Computed values

With LDA, we obtain for orthorhombic Pb2Si2GeC3 [No. 38] (remark: doubtful: it includes the strain energy of another functional's geometry) an energy of mixing from PbSiGe2 and PbSiC2 in the Amm2 structure of 58.30 meV/atom.
Calculations on orthorhombic Pb4Si4Ge5C3 [No. 44] with PBEsol (remark: doubtful: the cell and its end members may not have kept one structure) yield an energy of mixing from PbSiGe2 and PbSiC2 in the Amm2 structure of 95.36 meV/atom.